First-principles data

According to r²SCAN, the MnW<sub>2</sub>Ti(110) surface (F-43m) (6.5 Å slab) (remark: doubtful) has a surface energy γ of 2.68 J/m^2.
At the HISS level, the Pd<sub>2</sub>YSi(10-10) surface (P6<sub>3</sub>/mmc) (7.3 Å slab) (remark: doubtful: it includes the strain energy of another functional's geometry) shows a surface energy γ of 1.74 J/m^2.
At the PET-OMat-S+D3(BJ) (machine-learned potential) level, the orthorhombic perovskite scandium chromite(001) surface (10.0 Å slab) (remark: not the ground state) shows a surface energy γ of 2.05 J/m^2.
At the PET-OMat-S (machine-learned potential) level, the MoZrSi(100) surface (Pnma) (10.4 Å slab) shows a surface energy γ of 2.64 J/m^2.
According to WC, the (010) surface of La2NiSn4 (Amm2) (11.3 Å film) (remark: doubtful: it includes the strain energy of another functional's geometry) has a surface energy γ of 1.23 J/m^2.
At the r²SCAN level, the AlZnAg<sub>2</sub>Y<sub>4</sub>(10-10) surface (R-3m) (5.8 Å slab) shows a surface energy γ of 1.23 J/m^2.
According to LDA, the Au<sub>2</sub>IrMg<sub>3</sub>(110) surface (P4/mmm) (13.4 Å slab) (remark: doubtful: it includes the strain energy of another functional's geometry) has a surface energy γ of 1.43 J/m^2.
At the GGA-PBEsol level, the MgSr<sub>4</sub>Ba<sub>5</sub>(101) surface (P4/mmm) (12.9 Å slab) shows a surface energy γ of 0.45 J/m^2.